* diamond cubic elemental silicon, selenium-chlorine pair (Se_Si–Cl_i), charge +1, Cs symmetry, local vibrational mode: the only one, mainly a stretch of Si-Cl: PBEsol at r2SCAN's lattice harmonic wavenumber (64-site cell, one k-point) 531 cm-1
* NH2-terminated α-cristobalite SiO2(101) (4.9 NH2/nm²), band of the symmetric N-H stretch of weakly hydrogen-bonded NH2 bonded to Si (the lower in wavenumber of 2 such; 4 modes per cell), simulation cell of 1.6 nm²: rev-vdW-DF2 (remark: such values missed their lab check in r2SCAN+rVV10; one of several forms of this termination) harmonic wavenumber (intensity-weighted mean) 3305 cm-1